Simulation summary

| Formula | Space group | Theory | Magnetic moment per atom [μB/atom] |
|---|---|---|---|
| orthorhombic Cu2ZnPtO4 | Cmmm | r²SCANh | 0.00 |